hybrid DFT (HSE06) run on Mo2InGaO8 (space group Imm2) (remark: doubtful) finished: calculated energy gap = 0.77 eV